Calculated properties

At the TASK level, the (100) facet of alpha-C3Mg2 (slab thickness = 13.2 Å) shows an electron affinity of 2.34 eV. At the r2SCAN level, a (11-20) thin film of Cd2HgMgTe4 (approx. thickness 9 Å, Se instead of the outermost Te) shows an electron affinity of 4.21 eV. According to PBEsol, the (11-20) facet of HfLaO6Sb in P312 (slab thickness = 8.1 Å) has an electron affinity of 4.26 eV. According to HSE06, a (100) film of Ca4GeS5 (about 9 Å thick (on the ordered crystal's own axes), with Zn for the outermost Ca) has an electron affinity of 2.82 eV. According to TASK, a (010) thin film of Ga2HgSe2 (film thickness ca. 9 Å, Miller–Bravais indices {11-20} in the hexagonal parent, S substitution at the outermost Se positions) has an electron affinity of 3.62 eV. At the r2SCAN level, the (010) facet of BrHK2O in P2_1/m (slab thickness = 8.4 Å) shows an electron affinity of 1.11 eV. According to BEEF-vdW, the (110) facet of pyrite-type N2Si (slab thickness = 6.3 Å) has an electron affinity of 5.19 eV. According to HSE06, a (001) thin film of Br6Tl2Zr (approximately 12 Å thick, indexed in the unit cell of the ordered structure) has an electron affinity of 3.62 eV. At the rMS-RPBEl level, the (100) facet of AgS2Sb in P4mm (slab thickness = 8.2 Å) shows an electron affinity of 4.43 eV. According to WC, Cl substituting for S in a sheet of SrS2O6 (25% Cl) (remark: doubtful) has an electron affinity of 5.25 eV. At the rVV10 level, a sheet of Lu2CAt2 in P-3m1 (2 layers) shows an electron affinity of 4.33 eV. At the HISS level, the (100) facet of F4Ir in Fdd2 (slab thickness = 11.7 Å) shows an electron affinity of 6.46 eV.